Computed values

| formula | space group | expt. | method | result |
|---|---|---|---|---|
| monoclinic TiV6O8F6 | #12 | - | r2SCAN | crystal density 3.79 g/cm3; energy relative to competing phases 53 meV atom⁻¹; cohesive energy per atom 5.86 eV per atom; DOS at E_F 0.12 per eV per atom |
| tetragonal Mn2BPN4 | #82 | - | r2SCAN | crystal density 4.66 g/cm3; energy relative to competing phases 117 meV atom⁻¹; cohesive energy per atom 5.13 eV per atom |
| OsBeGe | P4/nmm | - | r2SCAN | crystal density 11.87 g/cm3; energy relative to competing phases 118 meV atom⁻¹; cohesive energy per atom 5.35 eV per atom |
| tetragonal CaPt2Be2 | #139 | - | LDA | crystal density 10.12 g/cm3; energy relative to competing phases 48 meV atom⁻¹; DOS at E_F 0.22 per eV per atom |
| trigonal ScNb2CN2 | #164 | - | r2SCAN | crystal density 6.75 g/cm3; energy relative to competing phases 62 meV atom⁻¹; cohesive energy per atom 7.08 eV per atom; DOS at E_F 0.25 per eV per atom |
| Nd3Th | R-3m | - | r²SCAN+rVV10 | crystal density 8.14 g/cm3; energy relative to competing phases 27 meV atom⁻¹; DOS at E_F 1.37 per eV per atom |
| triclinic HfZr2TiPt4 | #1 | - | r2SCAN | crystal density 13.48 g/cm3; energy relative to competing phases 21 meV atom⁻¹; cohesive energy per atom 6.78 eV per atom; DOS at E_F 0.45 per eV per atom |
| Sr12Nd4O15 | Im-3m | - | r2SCAN | crystal density 5.74 g/cm3; energy relative to competing phases 100 meV atom⁻¹; DOS at E_F 0.24 per eV per atom |
| orthorhombic ordered SnSe0.2S0.8 | #40 | - | r2SCAN | crystal density 5.04 g/cm3; energy relative to competing phases 21 meV atom⁻¹; cohesive energy per atom 3.52 eV per atom |
| rhombohedral lutetia | #167 | Lu2O3 (Ia-3): density 9.4 g/cm³ (powder) | r2SCAN | crystal density 9.72 g/cm3; energy relative to competing phases 44 meV atom⁻¹; cohesive energy per atom 7.25 eV per atom |
| tetragonal ErFe2Ge2C | #123 | - | r2SCAN | crystal density 8.59 g/cm3; energy relative to competing phases 175 meV atom⁻¹; DOS at E_F 0.34 per eV per atom |
| hexagonal Ti4B2S3 | #187 | - | r2SCAN | crystal density 4.54 g/cm3; energy relative to competing phases 29 meV atom⁻¹; cohesive energy per atom 5.89 eV per atom; DOS at E_F 0.17 per eV per atom |
| cubic Pd3Se4 | #227 | - | optB86b-vdW | crystal density 7.16 g/cm3; energy relative to competing phases 34 meV atom⁻¹; DOS at E_F 0.51 per eV per atom |
| orthorhombic Fe2OF3 | #38 | - | r²SCAN+U | crystal density 4.40 g/cm3; energy relative to competing phases 29 meV atom⁻¹ |
| triclinic ordered ReSe0.5S1.5 | #2 | - | vdW-DF-cx | crystal density 8.06 g/cm3; energy relative to competing phases 14 meV atom⁻¹ |
| orthorhombic ordered SnTe0.2S0.8 | #62 | - | r2SCAN | crystal density 5.12 g/cm3; energy relative to competing phases 19 meV atom⁻¹; cohesive energy per atom 3.46 eV per atom |
| trigonal CuNb2AsS2 | #164 | - | r2SCAN | crystal density 5.98 g/cm3; cohesive energy per atom 5.00 eV per atom; DOS at E_F 0.118 per eV per atom |
| ZrSn2O6 | Cmmm | - | r2SCAN | crystal density 6.33 g/cm3; energy relative to competing phases 27 meV atom⁻¹; cohesive energy per atom 5.72 eV per atom |
| tetragonal Dy2Pd2Pb | #127 | - | r2SCAN | crystal density 11.18 g/cm3; DOS at E_F 0.507 per eV per atom |
| tetragonal Ni3PtZn4 | #123 | - | r2SCAN | crystal density 10.71 g/cm3; energy relative to competing phases 7 meV atom⁻¹; cohesive energy per atom 3.54 eV per atom; DOS at E_F 0.27 per eV per atom |
| tetragonal LiTiMoO4 | #91 | - | r²SCAN+U | crystal density 4.50 g/cm3; energy relative to competing phases 6 meV atom⁻¹ |
| Ba2PtIrO6 | C2/m | - | r2SCAN | crystal density 8.16 g/cm3; cohesive energy per atom 5.12 eV per atom |
| orthorhombic copper gallium oxide | #33 | CuGaO2 (R-3m): density 6.034 g/cm³ (X-ray) | r²SCAN+U | crystal density 5.79 g/cm3; energy relative to competing phases 128 meV atom⁻¹ |
| Sr4Cu2O7 | C2/m | - | r²SCAN+U | crystal density 5.20 g/cm3; energy relative to competing phases 35 meV atom⁻¹ |
| MnPt2Be2 | Immm | - | r2SCAN | crystal density 12.06 g/cm3; energy relative to competing phases 115 meV atom⁻¹; cohesive energy per atom 5.02 eV per atom; DOS at E_F 0.29 per eV per atom |
| rhombohedral TmLuO3 | #148 | - | HSE06+D3 | crystal density 9.72 g/cm3; energy relative to competing phases 43 meV atom⁻¹ |
| B20 NiSi | P213 | NiSi (Pnma): density 5.99 g/cm³ | r2SCAN | crystal density 6.48 g/cm3; energy relative to competing phases 108 meV atom⁻¹; cohesive energy per atom 5.03 eV per atom; DOS at E_F 0.30 per eV per atom |
| scheelite zirconium germanate | - | - | r2SCAN | crystal density 6.00 g/cm3; energy relative to competing phases -12 meV atom⁻¹; cohesive energy per atom 6.26 eV per atom |
| tetragonal Ba5O4 | #87 | - | r²SCAN+rVV10 | crystal density 5.80 g/cm3; cohesive energy per atom 4.96 eV per atom; DOS at E_F 0.316 per eV per atom |
| rhombohedral Ca3Zr4TaN8 | #166 | - | r2SCAN | crystal density 6.45 g/cm3; energy relative to competing phases 54 meV atom⁻¹; cohesive energy per atom 6.39 eV per atom; DOS at E_F 0.18 per eV per atom |
| triclinic CsNaY3(O2)F9 | #1 | - | r²SCAN+rVV10 | crystal density 4.29 g/cm3; energy relative to competing phases 86 meV atom⁻¹; cohesive energy per atom 5.53 eV per atom |
| cubic AuSn3 | #204 | - | r2SCAN | crystal density 8.24 g/cm3; cohesive energy per atom 3.32 eV per atom; DOS at E_F 0.468 per eV per atom |